DFT results

Y2Ti3MoO12 (P21) | HSE06 | theoretical minimum vertical gap between the valence and conduction bands: 3.76 eV
NaMn2AuP2 (I4mm) | HSE06 | theoretical minimum vertical gap between the valence and conduction bands: 1.03 eV